Calculated properties

Q: What does r²SCAN give for monoclinic Sr2AlNbO6 (C2/m)?
A: The me* is 0.96 m_0.

Q: What does GGA-PBEsol give for orthorhombic Li4NiN2 (Immm) (remark: not the ground state)?
A: The electronic DOS in a window of about ±0.2 eV centered on the Fermi energy is 0.218 states/eV per atom, the spin polarisation near the Fermi level is 2.54 %, the Hill shear modulus is 27.10 GPa, the Hill-averaged Young's modulus is 68.80 GPa, the ν_VRH is 0.269 and the vL (polycrystal) is 6.173 km/s.

Task: estimate the PET-OMat-S (machine-learned potential) result for orthorhombic PdAu5Ag4 (Cmmm).
Answer: minimum optical phonon frequency ω_min at the Γ point (imaginary modes negative) 47.44 1/cm

Task: estimate the r²SCAN result for orthorhombic RuPd3Ir2Si3 (Amm2).
Answer: Debye temperature from elastic constants 332.6 K

Task: estimate the GGA-PBEsol result for monoclinic ZnPbHg4S2Se4 (Cm).
Answer: hole eff. mass (directional harmonic avg.) 0.872 m_0

Q: What does MACE-MPA-0 (machine-learned potential) give for cubic NiZnC6N6 (Fm-3m)?
A: The vL (polycrystal) is 6.756 km/s, the transverse wave speed cT in a polycrystalline solid is 2.747 km/s and the Debye temperature from elastic constants is 343.2 K.

Task: estimate the MACE-MPA-0 (machine-learned potential) result for cubic RhCoZnAl (F-43m).
Answer: cell volume per atom 12.9 Å3/atom

Task: estimate the HSE result for orthorhombic ordered In0.5Ga0.25Al0.25N (Amm2) (under uniaxial strain of +1% in the [100] direction).
Answer: lattice constant a 3.347 Å, unit cell dimension b 6.634 Å, lattice parameter c 9.420 Å, calculated density 6.072 g/cm3, avg. NN distance rNN 1.985 Å and shortest Ga–X distance (X in the first shell) 1.967 Å